elementary step NH2* → NH* + H* on the Si termination of tetragonal WSi2(112) at 7.2 nm⁻² N precoverage, supercell area of 1.24 nm² / rev-vdW-DF2 (remark: the surface itself rearranges) / TS N···H distance (bond cleavage) 1.43 angstrom / TS imaginary mode frequency with a frozen slab (absolute value) 1408 1/cm / Bader charge on the adsorbate in the transition state (net) -1.27 e / zero-point energy contribution to the forward activation barrier -0.17 eV
ALD surface step NH3* + I* → NH2* + HI* on Mo(110) with 6.2 nm⁻² of preadsorbed I, supercell area of 1.12 nm² / rev-vdW-DF2 (remark: the barrier may be too high, as the path starts above the reactants' lowest state) / TS N···H distance (bond cleavage) 1.49 angstrom / hydrogen-iodine distance in the activated complex (bond being formed) 1.81 angstrom / TS imaginary mode frequency with a frozen slab (absolute value) 678 1/cm / Bader charge on the adsorbate in the transition state (net) -0.58 e / zero-point energy contribution to the forward activation barrier -0.19 eV
reaction Ta(NH2)(Cp)* → TaCp(NH)* + H* on N-terminated ε-TaN(10-11) / rev-vdW-DF2 (remark: the barrier may be too low, as DFT didn't follow the whole path) / TS N···H distance (bond cleavage) 1.38 angstrom / TS imaginary mode frequency with a frozen slab (absolute value) 1299 1/cm / Bader charge on the adsorbate in the transition state (net) -0.13 e / zero-point energy contribution to the forward activation barrier -0.14 eV
loss of one H atom from adsorbed Hf(NH3)Cl3 to the Hf/N-terminated HfN(100) surface, leaving Hf(NH2)Cl3* and H* / rev-vdW-DF2 (remark: the barrier may be too low, as DFT didn't follow the whole path) / TS N···H distance (bond cleavage) 1.28 angstrom / TS imaginary mode frequency with a frozen slab (absolute value) 1121 1/cm / Bader charge on the adsorbate in the transition state (net) -0.76 e / zero-point energy contribution to the forward activation barrier -0.15 eV